First-principles data

monoclinic Al6Co2RhRu3 [Cm, no. 8], under biaxial strain of -1.2% in the (001) plane by PBE -> total energy per atom referenced to zero strain 4.855 meV/atom, mean biaxial stress (tension positive) -5.086 GPa
monoclinic Se2S [C2, no. 5], (001) in-plane biaxial strain of -3%, no out-of-plane cell relaxation by LDA -> total energy per atom referenced to zero strain 9.160 meV/atom, mean biaxial stress (tension positive) -2.207 GPa
tetragonal Ni2PdSi3 [P4mm, no. 99], uniaxial [100] strain of +2% by MACE-MPA-0 (machine-learned potential) -> total energy per atom referenced to zero strain 0.837 meV/atom, uniaxial normal stress (compression negative) 1.096 GPa
monoclinic V2CoS2Se2 [Cm, no. 8], under biaxial strain of -0.5% in the (001) plane by PET-OMat-S (machine-learned potential) -> total energy per atom referenced to zero strain 0.396 meV/atom, mean biaxial stress (tension positive) -0.845 GPa
tetragonal SnPbSeTe [P4/mmm, no. 123], under biaxial strain of +1.2% in the (001) plane by PBE -> total energy per atom referenced to zero strain 2.934 meV/atom, mean biaxial stress (tension positive) 1.299 GPa
tetragonal Ga4Na [I4/mmm, no. 139], uniaxial [001] strain of -0.5% by PET-OMat-S (machine-learned potential) -> total energy per atom referenced to zero strain 0.096 meV/atom, uniaxial normal stress (compression negative) -0.304 GPa
trigonal Zn2PCl [P3m1, no. 156], under biaxial strain of -2.4% in the (0001) plane by PBE+D3(BJ) -> total energy per atom referenced to zero strain 11.55 meV/atom, mean biaxial stress (tension positive) -3.607 GPa
ordered WS1.5Se0.5, isolated sheet, -1% in-plane biaxial strain by Stillinger-Weber (force field) -> total energy per atom referenced to zero strain 2.809 meV/atom, mean normal membrane stress (tension positive) -1.596 N/m
tetragonal ordered Hf0.75Zr0.25O2 [P-42m, no. 111], uniaxial [001] strain of +1% by PBE -> total energy per atom referenced to zero strain 0.767 meV/atom, uniaxial normal stress (compression negative) 2.238 GPa
monoclinic Al3Ga3NAs5 [Pm, no. 6], uniaxial [001] strain of -1.2% by PET-MAD-S 1.6 (machine-learned potential) -> total energy per atom referenced to zero strain 1.252 meV/atom, uniaxial normal stress (compression negative) -1.609 GPa
orthorhombic Zr2SrBaO6 [Amm2, no. 38], uniaxial [001] strain of +2.4% by PBEsol -> total energy per atom referenced to zero strain 4.830 meV/atom, uniaxial normal stress (compression negative) 4.430 GPa
trigonal RuNb3N4 [P3m1, no. 156], under biaxial strain of +0.75% in the (0001) plane by MACE-MPA-0 (machine-learned potential) (remark: doubtful: it relaxed to a cell whose proportions differ from the given one's by over 8%) -> total energy per atom referenced to zero strain 0.930 meV/atom, mean biaxial stress (tension positive) 1.665 GPa
monoclinic Mo3WS5Se3 [Cm, no. 8], under biaxial strain of -0.75% in the (100) plane by PET-MAD-S 1.6+D3(BJ) (machine-learned potential) -> total energy per atom referenced to zero strain 1.723 meV/atom, mean biaxial stress (tension positive) -2.001 GPa
half-Heusler NiHfSi, under biaxial strain of -2.25% in the (001) plane by PBE -> total energy per atom referenced to zero strain 16.05 meV/atom, mean biaxial stress (tension positive) -7.214 GPa
rhombohedral ordered AlP0.5As0.5 [R3m, no. 160], under biaxial strain of +2% in the (0001) plane by PET-MAD-S 1.6 (machine-learned potential) -> total energy per atom referenced to zero strain 8.651 meV/atom, mean biaxial stress (tension positive) 3.114 GPa
orthorhombic ordered W0.6Mo0.4 [Fmmm, no. 69], under biaxial strain of +1% in the (001) plane by EAM (force field) -> total energy per atom referenced to zero strain 4.966 meV/atom, mean biaxial stress (tension positive) 4.940 GPa